SCAN run on cubic Cu3S4 (space group Fd-3m), on the lattice of Co3S4 finished: density of states within about 0.4 eV of the Fermi level = 0.666 states/eV per atom
SevenNet-0 (machine-learned potential) run on tetragonal Co4Al3Fe (space group P4/mmm), P4/mmm order with 33% unlike pairs finished: energy relative to the Im-3m order = -13.30 meV/atom
MACE-MPA-0 (machine-learned potential) run on monoclinic H2CdSiO4 (space group Pm) finished: lowest optical phonon at the zone centre (negative if imaginary) = 139.9 cm⁻¹
DFT (PBEsol) run on hexagonal Ti2AlN (space group P63/mmc), -3% biaxial strain in the (0001) plane, other dimensions held finished: density of states within about 0.2 eV of the Fermi level = 0.432 states/eV per atom, energy relative to the unstrained cell = 32.12 meV/atom, mean in-plane stress, positive in tension = -14.19 GPa
DFT (PBE) run on orthorhombic TiRuIr2Si8 (space group Cmmm), at 12 GPa finished: density of states within about 0.4 eV of the Fermi level = 0.302 states/eV per atom
DFT (PBE) run on IrPtNi2Si4 (space group Pm), +1% biaxial strain in the (100) plane finished: longest distance from Ir to its first shell of neighbours = 2.893 Å, strain normal to the (100) plane = -0.850 %
DFT (PBEsol) run on rhombohedral ordered Sn0.9Si0.1 (space group R3m) finished: density = 5.469 g/cm³, mean distance to the nearest neighbour = 2.757 Å, lattice constant a = 4.547 Å, lattice constant c = 55.79 Å, mean distance from the Sn site to its 4 nearest neighbours = 2.797 Å
DFT (PBE) run on orthorhombic HfCoAs (space group Pnma) finished: calculated gap between filled and empty bands at the mesh's k-points, which can be wider than the band gap (0 if under 0.1 eV) = 0.13 eV
DFT (PBEsol) run on cubic KLaHfNbO6 (space group F-43m), at 1.5 GPa finished: volume = 13.2 Å³ per atom
DFT-LDA run on monoclinic Mo4SSe5Te2 (space group Pm) finished: calculated smallest direct gap = 0.972 eV
DFT (PBEsol) run on hexagonal MoRe6Co (space group P-6m2), +1% biaxial strain in the (11-20) plane finished: strain normal to the (11-20) plane = -0.843 %
CHGNet 0.3.0 (machine-learned potential) run on Nowotny–Juza lithium zinc nitride, +1.6% biaxial strain in the (110) plane, other dimensions held finished: lowest optical phonon at the zone centre (negative if imaginary) = 190.3 cm⁻¹